Calculated properties

DFT-r2SCAN run on Ga3B2P5 [Imm2], constrained to the Ga3B2As5 lattice finished: mean distance to the nearest neighbour = 2.194 Å, mean distance from the P site to its first shell of neighbours = 2.236 Å
PBEsol+SOC run on AuAgNi8 [P2/m] (remark: doubtful: it includes the strain energy of another functional's geometry) finished: energy of mixing from Ni4Ag and Ni4Au in the R-3m structure = -6.245 meV/atom
DFT-HSE06 run on cubic TiS2 [Fd-3m] finished: computed band gap = 0.25 eV; vs experiment: TiS2 (P-3m1): band gap = 0.2 eV (approximate, degenerate semiconductor)
PET-MAD-S 1.6+D3(BJ) (machine-learned potential) run on AlHgSI [P3m1] finished: lowest optical phonon at the zone centre (negative if imaginary) = 17.56 cm⁻¹